DFT results

ZrSnSeS₃ (space group Pmn2₁, #31)
functional: r2SCAN+rVV10
B/G: 1.78
speed of sound (longitudinal): 3.65 km/s
transverse wave speed c_T: 2.07 km/s
Debye velocity: 2.30 km/s
Debye temperature (Θ_D): 237 K
κ_min: 0.52 W/(m K)

Mn11Ge8 (space group Pnma)
functional: r²SCAN
remark: metallic, and in good metals electrons carry most of the heat
B/G: 1.28
speed of sound (longitudinal): 4.72 km/s
transverse wave speed c_T: 2.92 km/s
Debye velocity: 3.22 km/s
Debye temperature (Θ_D): 397 K
κ_min: 1.0 W/(m K)

HfAu₉ (space group C2/m, #12)
functional: r²SCAN
remark: metallic, and in good metals electrons carry most of the heat
B/G: 5.33
speed of sound (longitudinal): 3.26 km/s
transverse wave speed c_T: 1.26 km/s
Debye velocity: 1.43 km/s
Debye temperature (Θ_D): 164 K
κ_min: 0.47 W/(m K)

ZrFeCo (space group Imma, #74)
functional: r²SCAN
remark: metallic, and in good metals electrons carry most of the heat
B/G: 2.15
speed of sound (longitudinal): 5.47 km/s
transverse wave speed c_T: 2.93 km/s
Debye velocity: 3.27 km/s
Debye temperature (Θ_D): 400 K
κ_min: 1.1 W/(m K)

VCoRuRh (space group Pmmm, #47)
functional: r²SCAN
remark: metallic, and in good metals electrons carry most of the heat
B/G: 1.95
speed of sound (longitudinal): 6.41 km/s
transverse wave speed c_T: 3.54 km/s
Debye velocity: 3.94 km/s
Debye temperature (Θ_D): 503 K
κ_min: 1.4 W/(m K)

SrCuAu₄Zn₂ (space group R3̄m, #166)
functional: r²SCAN
remark: metallic, and in good metals electrons carry most of the heat
B/G: 3.55
speed of sound (longitudinal): 3.13 km/s
transverse wave speed c_T: 1.42 km/s
Debye velocity: 1.60 km/s
Debye temperature (Θ_D): 178 K
κ_min: 0.46 W/(m K)

CuTc2O8 (space group P-1)
functional: r2SCAN+rVV10
B/G: 1.59
speed of sound (longitudinal): 3.30 km/s
transverse wave speed c_T: 1.93 km/s
Debye velocity: 2.14 km/s
Debye temperature (Θ_D): 264 K
κ_min: 0.68 W/(m K)

CaO (space group P6₃/mmc, #194)
functional: r²SCAN
B/G: 2.60
speed of sound (longitudinal): 7.07 km/s
transverse wave speed c_T: 3.56 km/s
Debye velocity: 4.00 km/s
Debye temperature (Θ_D): 469 K
κ_min: 1.2 W/(m K)
measured: CaO (Fm-3m): transverse speed of sound 4.92 km/s (298 K); CaO (lime, Fm-3m): longitudinal speed of sound 7.945 km/s (polycrystal, 298 K, 98% dense, ultrasonic interferometry); CaO (rock salt, Fm-3m): Debye temperature 674.9 K (single crystal, 298 K, from elastic constants, Hill average from single-crystal constants)